Calculated properties

We ran r²SCAN on ScMgTi [P4/nmm] and found that its scandium 3d occupation number per atom is 2.0, its band center ε_3d − EF of occupied Sc states is -1.04 eV, its titanium 3d occupation number per atom is 2.9 and its band center ε_3d − EF of occupied Ti states is -1.12 eV.

When monoclinic lithium strontium cerium selenide LiSr2CeSe4 [P2/m] is calculated with r2SCAN+rVV10, the cerium 5d occupation number per atom is 1.8, the cerium 4f occupation number per atom is 1.2, the barycentre of the filled part of the Ce 4f band referenced to the valence band edge Ev is -0.24 eV, the selenium 4p occupation number per atom is 5.1 and the barycentre of the filled part of the Se 4p band referenced to the valence band edge Ev is -2.59 eV.

We ran r2SCAN+U on monoclinic cesium indium plutonium chloride CsIn2PuCl6 [C2] and found that its cesium 5p occupation number per atom is 6.0, its barycentre of the filled part of the Cs 5p band referenced to the valence band edge Ev is -7.66 eV, its indium 5s occupation number per atom is 1.9, its barycentre of the filled part of the In 5s band referenced to the valence band edge Ev is -2.19 eV, its indium 5p occupation number per atom is 0.7 and its plutonium 6d occupation number per atom is 1.8.

When K3LuB24 [Amm2] is calculated with r²SCAN, the boron 2p occupation number per atom is 2.4 and the band center ε_2p − EF of occupied B states is -3.86 eV.